crystal  symmetry  method  As NQCC (absolute value) [MHz]  frequency of the uppermost As NQR line [MHz]
AuScAs2O7  C2  r2SCAN  92.2  51.0